Calculated properties

[HSE06+D3] SeO2 [Pmc21] (remark: without LO-TO splitting): maximum zone-center phonon frequency (no LO-TO splitting) = 961 1/cm
[DFT (PBEsol)] tetragonal Al2As2GaSb [I-4m2]: CBM effective mass = 0.07 m0
[WC] rhombohedral Ag2In4Ni [R-3m]: electronic DOS in a window of about ±0.2 eV centered on the Fermi energy = 0.435 states/eV per atom
[DFT (PBEsol)] Mg5STe4 [I-4m2]: K0 = 39 GPa